Computed values

According to PBE, AgPb (P4/mmm) (remark: doubtful: it includes the strain energy of another functional's geometry) has an energy of mixing from Pb and Ag in the Fm-3m structure of 96.34 meV/atom.